Calculations on Ga(NH2)F2 [C2/m] with HSE06+D3 yield a theoretical least direct gap of 6.71 eV, a density of 3.26 g/cm³ and an energy above competing phases of 38 meV/atom. With HSE06 hybrid DFT, we obtain for rhombohedral AlNa₃F₆ [R3̄] a theoretical least direct gap of 9.29 eV. With HSE06 hybrid DFT, we obtain for LiGeBO4 [I-4] a theoretical least direct gap of 7.11 eV, a density of 3.66 g/cm³ and an energy above competing phases of -26 meV/atom. Calculations on orthorhombic PdRbCsC₂ [Pmn2₁] with HSE06 hybrid DFT yield a theoretical least direct gap of 2.49 eV. Calculations on In2GeS2 [R-3m] with r2SCAN+rVV10 yield a theoretical least direct gap of 0.76 eV. Calculations on Tl2WO4 [P-3m1] with HSE06 hybrid DFT yield a theoretical least direct gap of 4.64 eV, a density of 7.37 g/cm³ and an energy above competing phases of 8 meV/atom. As measured, Tl2WO4 (hexagonal) has a density of 7.854 g/cm³. Calculations on tetragonal AuAgI₂ [P4̄m2] with HSE06 hybrid DFT yield a theoretical least direct gap of 1.51 eV. Calculations on monoclinic Ca₄BiO₁₀B₃ [Cm] with HSE06 hybrid DFT yield a theoretical least direct gap of 4.83 eV. With HSE06 hybrid DFT, we obtain for tetragonal BiFr₃Br₆ [P4₂/m] a theoretical least direct gap of 4.32 eV. Calculations on monoclinic TmAgGe₂Se₄ [Cm] with HSE06 hybrid DFT (remark: 4f levels left out) yield a theoretical least direct gap of 0.96 eV. With HSE06 hybrid DFT, we obtain for rhombohedral CaBaTe₂S₆ [R3] a theoretical least direct gap of 2.02 eV and a theoretical band gap with spin-orbit coupling of 1.80 eV. Calculations on BaSiS3 [P-1] with r2SCAN meta-GGA yield a theoretical least direct gap of 3.63 eV.